{"formula": "Ti6Si3N2", "sg": "C2/m", "xc": "r2SCAN", "mass per unit volume [g/cm³]": 4.369, "⟨dNN⟩ [Å]": 2.173, "length of lattice vector a [Å]": 5.167, "cell length b [Å]": 9.377, "lattice parameter c [Å]": 6.483, "conventional-cell β [°]": 104.8}
{"formula": "Ba4SeSTe2", "sg": "Pmm2", "xc": "r2SCAN", "mass per unit volume [g/cm³]": 4.824, "⟨dNN⟩ [Å]": 3.312, "length of lattice vector a [Å]": 4.774, "cell length b [Å]": 6.843, "lattice parameter c [Å]": 9.646, "average distance from Se to its 6 nearest neighbors [Å]": 3.346}
{"formula": "Ru2Cu3Pt5Al4", "sg": "Amm2", "xc": "r2SCAN", "mass per unit volume [g/cm³]": 12.44, "⟨dNN⟩ [Å]": 2.609, "length of lattice vector a [Å]": 3.899, "cell length b [Å]": 3.898, "lattice parameter c [Å]": 25.93, "average distance from Cu to its 12 nearest neighbors [Å]": 2.676}
{"formula": "ZrTi3Ge2", "sg": "Fmm2", "xc": "r2SCAN", "mass per unit volume [g/cm³]": 6.124, "⟨dNN⟩ [Å]": 2.663, "length of lattice vector a [Å]": 5.174, "cell length b [Å]": 9.045, "lattice parameter c [Å]": 8.809, "average distance from Zr to its 15 nearest neighbors [Å]": 3.091}
{"formula": "Ca6Cu2Au", "sg": "P-31m, #162", "xc": "r2SCAN", "mass per unit volume [g/cm³]": 3.147, "⟨dNN⟩ [Å]": 2.902, "length of lattice vector a [Å]": 7.143, "lattice parameter c [Å]": 6.742, "average distance from Cu to its 6 nearest neighbors [Å]": 2.897}
{"formula": "Sr2MgS2Br2", "sg": "I4/mmm", "xc": "HSE06", "mass per unit volume [g/cm³]": 3.710, "⟨dNN⟩ [Å]": 2.762, "average distance from Sr to its 14 nearest neighbors [Å]": 3.520}
{"formula": "Ce4Cu3PtIn2", "sg": "Amm2", "xc": "r2SCAN", "mass per unit volume [g/cm³]": 8.756, "⟨dNN⟩ [Å]": 2.807, "length of lattice vector a [Å]": 3.776, "cell length b [Å]": 10.86, "lattice parameter c [Å]": 10.88, "average distance from Pt to its 9 nearest neighbors [Å]": 2.953}
{"formula": "Ba2CaB2Se6", "sg": "C2/m, #12", "xc": "HSE06", "mass per unit volume [g/cm³]": 4.401, "⟨dNN⟩ [Å]": 2.293, "length of lattice vector a [Å]": 12.03, "cell length b [Å]": 6.884, "lattice parameter c [Å]": 8.415, "conventional-cell β [°]": 118.7}
{"formula": "MgY2Zn2Cd2", "sg": "C2/m, #12", "xc": "r2SCAN", "mass per unit volume [g/cm³]": 6.001, "⟨dNN⟩ [Å]": 2.753, "length of lattice vector a [Å]": 10.62, "cell length b [Å]": 4.641, "lattice parameter c [Å]": 6.605, "conventional-cell β [°]": 108.5}
{"formula": "PtBr3", "sg": "C2/c, #15", "xc": "r2SCAN", "mass per unit volume [g/cm³]": 6.431, "⟨dNN⟩ [Å]": 2.466, "length of lattice vector a [Å]": 6.508, "cell length b [Å]": 11.29, "lattice parameter c [Å]": 12.48, "conventional-cell β [°]": 101.6, "experimental value": "PtBr3 (R-3): density = 6.504 g/cm³"}
{"formula": "Mo2As3", "sg": "P-6m2, #187", "xc": "r2SCAN", "mass per unit volume [g/cm³]": 7.766, "⟨dNN⟩ [Å]": 2.486, "average distance from As to its 4 nearest neighbors [Å]": 2.511}
{"formula": "Cs3KSc4Te8", "sg": "Imm2, #44", "xc": "r2SCAN", "mass per unit volume [g/cm³]": 4.789, "⟨dNN⟩ [Å]": 3.153, "length of lattice vector a [Å]": 4.347, "cell length b [Å]": 34.75, "lattice parameter c [Å]": 7.523, "average distance from Cs to its 6 nearest neighbors [Å]": 3.746}